Simulation summary

pristine TiN(100), reaction Mo(PhEt)2 → C16H19Mo* + H* (by C-H scission, on the surface's metal atoms; Mo(PhEt)2 = bis(ethylbenzene)molybdenum) at a full inhibitor layer of pyridine (bound by pyridine → C5H4N* + ½ H2; 4.5 per nm²), less one molecule per cell,, 1.78 nm² supercell, gas pressure 10 Pa / transition-state theory on r²SCAN+rVV10 (remark: not checked against measurements; an unconfirmed saddle; other bonds change too; with estimated vibrations) / log10 of the reverse rate constant in s⁻¹ (250 °C) -1.9